Computed values

Compound & Symmetry & System & Theory & Result \\
\hline
PbF3 & R-3m, #166 & NSP calculation & r²SCAN & ρ 7.45 g/cm3; cohesion energy 3.63 eV atom⁻¹ \\
ThTiSi & P4/nmm, #129 & - & r2SCAN+rVV10 & ρ 7.87 g/cm3; cohesion energy 5.99 eV atom⁻¹; DOS at E_F 0.823 per eV per atom \\
SrPt2Si2 & I4/mmm & - & r²SCAN & ρ 9.55 g/cm3; cohesion energy 5.41 eV atom⁻¹; DOS at E_F 0.47 per eV per atom \\
La2GdAs2 & P-3m1, #164 & - & r²SCAN & ρ 6.05 g/cm3; cohesion energy 4.88 eV atom⁻¹; DOS at E_F 0.60 per eV per atom \\